DFT results

1. a-InGaZnO (In:Ga:Zn = 2:3:1), O atom (bonded to 3 Ga; 2.85 Å from the defect) at an O vacancy (charge +2; the missing O was bonded to 2 In and 2 Ga; nearest metals Ga at 2.1 Å, In at 2.3 Å, Ga at 2.4 Å, In at 2.7 Å and Ga at 3.3 Å): r²SCAN (remark: not checked against measurements; a learned potential made the glass; without the cell's charged background, about 0.2 eV higher per unit of positive charge; with the core hole its sign may differ) initial-state O 1s binding-energy shift (relative to its element's mean in the defect-free film) 0.05 eV, initial-state O 1s binding-energy shift (relative to the same atom without the defect) 0.36 eV
2. amorphous In-Zn oxide (In:Zn = 1:1), O atom (bonded to 3 In; 3.17 Å from the defect) at an O vacancy (charge 0; the missing O was bonded to 1 In and 2 Zn; nearest metals In at 1.2 Å, Zn at 1.8 Å, Zn at 1.8 Å, In at 3.4 Å and Zn at 3.5 Å): r²SCAN (remark: not checked against measurements; a learned potential made the glass; with the core hole its sign may differ) initial-state O 1s binding-energy shift (relative to its element's mean in the defect-free film) -0.24 eV, initial-state O 1s binding-energy shift (relative to the same atom without the defect) -0.01 eV
3. indium zinc oxide (amorphous, 1 In per 2 Zn), O atom (bonded to 2 In and 2 Zn; 2.88 Å from the defect) at an O vacancy (charge 0; the missing O was bonded to 3 In and 2 Zn; nearest metals Zn at 1.6 Å, In at 1.9 Å, In at 2.4 Å, Zn at 2.4 Å and In at 2.7 Å): r²SCAN (remark: not checked against measurements; a learned potential made the glass; includes a lasting rearrangement of the glass; with the core hole its sign may differ) initial-state O 1s binding-energy shift (relative to its element's mean in the defect-free film) 0.01 eV, initial-state O 1s binding-energy shift (relative to the same atom without the defect) -0.03 eV
4. gallium zinc oxide (amorphous, 5 Ga per 1 Zn), O atom (bonded to 3 Ga; 3.04 Å from the defect) at interstitial H (charge -1; as H on metal; nearest metals Ga at 1.7 Å, Ga at 1.8 Å, Ga at 2.8 Å, Ga at 3.0 Å and Ga at 3.6 Å): r²SCAN (remark: not checked against measurements; a learned potential made the glass; usually not the lowest form at this charge; includes a lasting rearrangement of the glass; without the cell's charged background, about 0.2 eV higher per unit of positive charge; with the core hole its sign may differ) initial-state O 1s binding-energy shift (relative to its element's mean in the defect-free film) -0.19 eV, initial-state O 1s binding-energy shift (relative to the same atom without the defect) -0.05 eV
5. amorphous In-Ga-Zn oxide (In:Ga:Zn = 4:1:1), O atom (bonded to 1 In, 1 Ga and 2 Zn; 2.69 Å from the defect) at an O vacancy holding one H (charge +1; as H on metal; the missing O was bonded to 2 In, 1 Ga and 1 Zn; nearest metals Ga at 1.9 Å, In at 2.3 Å, Zn at 2.5 Å, In at 2.7 Å and In at 3.9 Å): r²SCAN (remark: not checked against measurements; a learned potential made the glass; without the cell's charged background, about 0.2 eV higher per unit of positive charge; with the core hole its sign may differ) initial-state O 1s binding-energy shift (relative to its element's mean in the defect-free film) 0.55 eV, initial-state O 1s binding-energy shift (relative to the same atom without the defect) 0.28 eV
6. a-InGaZnO (In:Ga:Zn = 3:2:1), O atom (bonded to 2 In and 1 Ga; 2.59 Å from the defect) at an O vacancy holding one H (charge +1; as H on metal; the missing O was bonded to 1 In, 2 Ga and 1 Zn; nearest metals Ga at 1.9 Å, In at 2.4 Å, Zn at 2.5 Å, Ga at 2.6 Å and Ga at 3.5 Å): r²SCAN (remark: not checked against measurements; a learned potential made the glass; without the cell's charged background, about 0.2 eV higher per unit of positive charge; with the core hole its sign may differ) initial-state O 1s binding-energy shift (relative to its element's mean in the defect-free film) 0.39 eV, initial-state O 1s binding-energy shift (relative to the same atom without the defect) 0.50 eV
7. amorphous In-Ga-Zn oxide (In:Ga:Zn = 1:4:1), O atom (neighbours Ga at 1.80 Å (which has 4 O), Zn at 1.89 Å (4 O), Zn at 1.95 Å (3 O); 2.41 Å from the defect) at an O vacancy holding one H (charge +1; as H on metal; the missing O was bonded to 1 In, 1 Ga and 1 Zn; nearest metals Ga at 2.1 Å, Zn at 2.1 Å, In at 2.7 Å, Ga at 2.7 Å and Zn at 3.1 Å): r²SCAN (remark: not checked against measurements; a learned potential made the glass; without the cell's charged background, about 0.2 eV higher per unit of positive charge; with the core hole its sign may differ) initial-state O 1s binding-energy shift (relative to its element's mean in the defect-free film) -0.39 eV, initial-state O 1s binding-energy shift (relative to the same atom without the defect) -0.73 eV
8. indium gallium oxide (amorphous, 1 In per 1 Ga), O atom (bonded to 2 In and 1 Ga; 3.17 Å from the defect) at interstitial H (charge -1; as a hydroxyl; nearest metals Ga at 2.3 Å, Ga at 2.5 Å, In at 2.5 Å, In at 3.2 Å and In at 3.2 Å): r²SCAN (remark: not checked against measurements; a learned potential made the glass; metals trap two of the electrons, and in HSE06 such forms are almost never as stable as charge +1; includes a lasting rearrangement of the glass; without the cell's charged background, about 0.2 eV higher per unit of positive charge; with the core hole its sign may differ) initial-state O 1s binding-energy shift (relative to its element's mean in the defect-free film) -0.53 eV, initial-state O 1s binding-energy shift (relative to the same atom without the defect) -0.49 eV